{"formula": "alpha-MoSi2", "sg": "I4/mmm", "case": "Au substitutional on Mo", "xc": "r2SCAN", "remark": "not checked against measurements", "defect relaxation volume [Å³]": 6.4, "slope of the defect formation energy versus biaxial strain in the (001) plane (tensile positive) [meV/%]": -202, "strain coefficient of the formation energy for uniaxial stress along [100], tension positive [meV/%]": -77}
{"formula": "Ir", "sg": "Fm-3m", "case": "under [110] uniaxial tensile stress", "xc": "r2SCAN", "transverse strain ε_⊥ orthogonal to [001] and the load under an applied tensile strain of 1% [%]": -0.1, "transverse strain ε_⊥ orthogonal to [001] and the load under an applied tensile strain of 2.5% [%]": -0.3, "transverse strain ε_⊥ orthogonal to [001] and the load under an applied tensile strain of 5% [%]": -0.6, "transverse strain ε_⊥ orthogonal to [001] and the load under an applied tensile strain of 7.5% [%]": -0.9}
{"formula": "diamond (C)", "case": "vacancy–H complex (V_C–H_i), charge 0, spin 3/2, about C3v symmetry, nucleus: C with 4 C at 1.54 Å, 2.52 Å from the atom with the most spin, mean of 3 alike, the higher in isotropic coupling's size of 2 such", "xc": "HSE06", "remark": "a state with opposed spins is lower; not HSE06's ground state", "carbon-13 contact hyperfine coupling [MHz]": 4.13, "¹³C anisotropic hyperfine parameter b (A∥ = a + 2b) [MHz]": -0.43, "integrated spin magnetization in the atom's Voronoi volume [electrons]": 0.014, "s-orbital spin population in the atom's PAW sphere [electrons]": 0.002, "spin-up minus spin-down p occupation in the atom's PAW sphere [electrons]": 0.009}
{"formula": "Pca2₁ Hf0.5Zr0.5O2 with 6.25% Y on cation sites, compensated by vacancies on 1.56% of O sites", "case": "fully relaxed, one Hf15Zr15Y2O63 special quasirandom structure (SQS), single-domain, x_1 along the long axis and x_3 along P, with P referenced to fluorite", "xc": "r²SCAN+rVV10", "remark": "not checked against measurements", "C11 [GPa]": 375, "C22 [GPa]": 385, "C33 [GPa]": 380, "C23 [GPa]": 127, "C13 [GPa]": 116, "C12 [GPa]": 150}
{"formula": "surface reaction SiN(C(CH3)(NCH3))(CH3)(ads) → Me-amd(ads) + Si(ads) on Ni(111)", "case": "Me-amd: N,N'-dimethylacetamidinate", "xc": "rev-vdW-DF2", "remark": "this method missed its lab check", "activation energy (E_a) relative to the adsorbed reactant state [eV]": 0.33}
{"formula": "Si32C16O48H32 model of organosilicate glass (SiCOH) in which one bridge in four is CH2", "case": "reaction Si-O + HCl → Si-Cl + H-O of one molecule with one Si-O bond, avg. over 3 typical bond sites", "xc": "PBE0-D3(BJ) on r²SCAN+rVV10 geometries", "remark": "barely checked against measurements; the glass is a bond-switching model; probably about 0.2 eV too low, to judge by coupled cluster on molecules; at some sites the attacked bond doesn't fully break; a higher saddle may lie on the way; at some sites a higher saddle may lie on the way", "ΔE‡ (relative to the separated gas molecule and glass) [eV]": 1.61, "barrier to reaction from the molecule's energetically most favourable state beside the bond [eV]": 1.91}
{"formula": "a-ZrSiO4", "case": "reaction Si-O + H2O → Si-OH + H-O of one molecule with one Si-O bond, single site picked for low TS energy, d(Si–O) = 1.64 Å, attacked Si coordination 4 O, leaving O coordination 1 Si + 2 Zr, angles to the bond at that O = 100°, 137°", "xc": "r²SCAN+rVV10", "remark": "this method missed its lab check on reaction energies; a learned potential made the glass; other bonds change too; the search is unsure in glasses with a metal; the attacked bond doesn't fully break", "ΔE_rxn (vs. free molecule + empty glass, negative = favourable) [eV]": -0.55}
{"formula": "m-HfO2(-111)-supported Mo_2 cluster (bare support)", "case": "lowest-energy structure found, unreacted with the surface", "xc": "rev-vdW-DF2", "remark": "the same calculation in r2SCAN+rVV10 missed its lab check", "energy per metal atom referenced to the bulk phase of the metal [eV]": 3.21, "average energy per atom needed to remove all atoms of the cluster from the surface to vacuum as free atoms [eV]": 3.55}